chalcopyrite MgSnAs2 (space group I-42d) (bands: hse06, direction: fastest, kelvin: 300, field: 100, length: 50) was studied in ensemble Monte Carlo (on r2SCAN's valleys corrected by HSE06), where its peak drift velocity vp of electrons equals 1.89 10⁷ cm/s, its field E at which electron vd reaches 90% of v_max equals 6.9 kV/cm, its field strength at which the electron drift velocity vd peaks equals 9.7 kV/cm, its drop in electron drift velocity from its peak to its value at twice the peak field equals 35 %, its drift velocity of electrons in an electric field of 100 kV/cm equals 0.60 10⁷ cm/s and its average energy per electron in an electric field of 100 kV/cm equals 0.639 eV.